Simulation summary

Compound; Space group; Functional; Cell volume per atom [A^3/atom]
trigonal ordered Mg0.5Zn0.5Te; P3m1; DFT (r2SCAN); 31.2